Calculated properties

crystal, space group, theory, remark, formation energy from the elements [eV atom⁻¹]
LaPd2Si, #166, DFT-PBE, -, -0.79
ordered Hf0.25Zr0.5Ti0.25S2, #121, DFT-PBEsol, -, -1.34
Ta2Si3C4Ge, P3m1, SevenNet-l3i5 (machine-learned potential), doubtful: it includes the strain energy of another functional's geometry, -0.04
Ga7P6As, #160, DFT-PBE, -, -0.41